Computed values

formula; system; functional; remark; d_min(Cu–Cu) [Å]; largest bonded Cu–Cu distance [Å]; surface–adsorbate Cu–Cl bond length [Å]
bare (111)-oriented copper surface; "surface Cu atom (bonded to 9 Cu, and to Cl of the adsorbate; level with the adsorbate-free surface's top heavy atom; one of 3 alike) beside reacted WO2Cl2 (split into ClO2W (on Cu) and Cl (on Cu)), adsorbate coverage of 1.14 per nm²"; r2SCAN+rVV10; other products may be lower; 2.47; 2.60; 2.33